Calculated properties

compound  case  theory  remark  isotropic hyperfine constant a(²⁹Si) [MHz]  axial spin-dipolar term b of the ²⁹Si A-tensor (A∥ = a_iso + 2b) [MHz]
3C-carborundum  substitutional nickel impurity at the silicon site, 3C polytype, charge -1, spin 3/2, about Td symmetry, nucleus: Si with 4 C at 1.88 to 1.89 Å, 6.16 Å from the atom with the most spin, mean of 12 alike  DFT-HSE06  the isotropic part lacks core polarization  -0.38  -0.16
c-elemental silicon  gold at a substitutional site neighboring germanium at a substitutional site, charge 0, spin 3/2, about C3v symmetry, nucleus: Si with 3 Si at 2.35 Å and 1 Ge at 2.38 Å, 3.96 Å from the atom with the most spin, mean of 3 alike  PBEsol on HSE06 geometries  the ground state is unsure; the isotropic part lacks core polarization  -3.27  -1.43